* strained Si(111) (+1%) functionalized with ⅔ monolayer of H and ⅓ monolayer of Cl: our DFT code (r2SCAN) ionisation energy 5.30 eV, E_ea 4.62 eV
* orthorhombic perovskite potassium cadmium fluoride: r2SCAN+rVV10 calculated bandgap 4.07 eV
* NaSnBr3 (space group R-3): DFT (r2SCAN) high-frequency dielectric constant ε_∞ (r2SCAN) 3.82
* F3LiSr (space group Pm-3m): an estimate of Eu²⁺'s light (r2SCAN+U ΔSCF and a learned potential's force constants, scaled to measurement) estimated Eu²⁺ 5d–4f emission energy 3.38 eV
* monoclinic-phase ZrO2 after incorporation of 1 chlorine, 1 niobium and 1 oxygen atoms and loss of 1 Zr (structure no. 759681): our DFT code (PBEsol) relative energy (starting structure = 0) -0.05 eV
* LiPaO3 (space group Cmcm): hybrid DFT (HSE06) calculated minimum direct band gap 4.48 eV
* Ag2Th (space group P6/mmm): DFT (PBE) net magnetization 0.00 μ_B/atom
* Cd3GeO5 (space group P4/nmm): hybrid DFT (HSE06) calculated bandgap 1.98 eV
* uncomplexed silicon point defect in the polar HfO2 polymorph with μ(O) at −2 eV relative to its reference: VASP (PBEsol, Makov-Payne) (remark: Fermi level 2 eV below the conduction edge) E_form 1.99 eV
* NiY (space group Pm-3m): DFT (r2SCAN) mass density 6.41 g/cm³, energy relative to the most stable decomposition products 62 meV per atom, cohesion energy 4.70 eV/atom, DOS at the Fermi level 0.65 per eV per atom
* 10 µm of 4H-C, doped to 1e16 cm⁻³: Band-to-band tunnelling model with HSE06 gap and PBE momentum matrix elements (remark: an upper limit) log10(J_tunnel) at V_BR -20 A/cm²
* magnesium gallate (space group R3m): DFT (r2SCAN) average volume per atom 10.2 Å³/atom